{"compound": "half-Heusler HfCoSb", "space_group": "F-43m", "method": "revPBE+D3", "bulk modulus B [GPa]": 156}
{"compound": "NbFeSb half-Heusler", "method": "vdW-DF3-opt2", "bulk modulus B [GPa]": 174}